| compound | symmetry | method | atomic volume [A^3/atom] |
|---|---|---|---|
| Al₂FeIr₂PdTi₂ | P4̄m2 | DFT-PBEsol | 13.7 |
| zinc gallium aluminum oxide (ZnGaAlO₄) | I4̄ | r2SCAN+D3(BJ) | 12.2 |
| lanthanum copper germanide (LaCuGe₃) | I4mm | PET-OMat-S (machine-learned potential) | 20.0 |
| sodium bismuth hydride (Na₂BiH) | I4mm | PET-OMAD-S (machine-learned potential) | 26.8 |